Simulation summary

[r2SCAN] Gd2GaHf3N3 [C2/m], (20-1) surface: E_surf = 2.07 J m-2
[r2SCAN] Al2Re [Immm], NSP calculation: volume per atom = 14.3 Å³/atom
[r2SCAN] Ca5SbSi2 [I4/mcm]: calculated density = 2.83 g/cm3, ΔE vs. competing phases = -31 meV atom⁻¹, cohesive energy per atom = 3.60 eV/atom, DOS(EF) = 0.07 per eV per atom
[r2SCAN+rVV10] O14Ta2Ti3W [P2_1/m]: volume per atom = 12.3 Å³/atom
[r2SCAN+rVV10] Cd(OH)Cl [R-3m]: ΔEf = -1.25 eV/atom; vs measured: Cd(OH)Cl (P63mc): formation enthalpy -119 kcal/mol (298 K)
[r2SCAN+rVV10] TlBiTe2 [R-3m], no spin: volume per atom = 34.7 Å³/atom
[r2SCAN] GeLa3NaS3 [I4_132]: volume per atom = 27.3 Å³/atom
[r2SCAN] Ba6F6OSe2 [P-31m]: calculated density = 5.02 g/cm3, ΔE vs. competing phases = 86 meV atom⁻¹, cohesive energy per atom = 5.12 eV/atom
[r2SCAN] CaI4In2 [Pnma]: theoretical band gap Eg = 2.38 eV
[HSE06] lithium perrhenate (LiReO4) [P4_2/nmc]: theoretical smallest direct gap = 5.60 eV
[r2SCAN] PbMgGeS4 [I-4]: theoretical smallest direct gap = 2.76 eV
[r2SCAN] ordered Na1.5Li0.5Mo3Se4 [P-1]: net spin moment = 0.00 μ_B/atom